Simulation summary

Calculations on Sn3Ge3Se2S2Te2 (Cm, no. 8) with r2SCAN meta-GGA yield a calculated VBM–CBM gap of 0.00 eV.